| formula | symmetry | system | method | remark | result |
|---|---|---|---|---|---|
| In2BiSbS6 | Pmn2_1 | +1.5% biaxial strain in (100), no Poisson relaxation | GW (G0W0@HSE06) | - | calculated smallest direct gap 2.784 eV |
| CsKScInCl6 | R3 | - | HSE06 hybrid DFT | - | calculated smallest direct gap 3.866 eV |
| SrSnSeTe | Pmm2 | - | HSE06 hybrid DFT | - | calculated smallest direct gap 0.924 eV |
| RbKMgCl4 | I4mm | - | DD-r2SCANH | - | calculated smallest direct gap 8.757 eV |
| SrZrSO6 | P312 | - | DFT (PBEsol) | - | calculated smallest direct gap 2.365 eV |
| MgZn5Te6 | Pmm2 | - | RS-DDH | - | calculated smallest direct gap 2.289 eV |
| ScGaZnO4 | R3m | +1.5% biaxial strain in the (0001) plane | rVV10 | - | calculated smallest direct gap 2.111 eV |
| BaCaAg2As2 | P-3m1 | biaxially strained by +2% in the (11-20) plane | revPBE0+SOC | - | calculated smallest direct gap 0.881 eV; energy relative to the unstrained cell 5.915 meV/atom; mean in-plane stress, positive in tension 1.909 GPa |
| ScBr2Cl | P1 | - | HSE06+D3(BJ) | - | calculated smallest direct gap 4.479 eV |
| FrLi3S2 | P-3m1 | +2% biaxial strain in (10-10), no Poisson relaxation | DD-PBE0 | - | calculated smallest direct gap 5.136 eV |
| ordered Hf0.5Ti0.5O2 | P2_1/m | - | sX-LDA | - | calculated smallest direct gap 5.290 eV |
| Sc4Al3N7 | R3m | - | HISS | - | calculated smallest direct gap 3.169 eV |
| YAl3O6 | R3 | uniaxial strain ∥ [0001]: +0.75% | r2SCAN meta-GGA | - | calculated smallest direct gap 5.948 eV |
| NbAs2 | C2/m | +1.5% biaxial strain in the (001) plane, other dimensions held | r2SCANh+SOC | doubtful | calculated smallest direct gap 0.369 eV |
| HgSb2S2Cl2 | C2/m | in the unit cell of HgSb2Se2Cl2 | DD-r2SCANH | - | calculated smallest direct gap 2.217 eV |
| ScBiS3 | R3c | - | HSE06 hybrid DFT | - | calculated smallest direct gap 2.481 eV |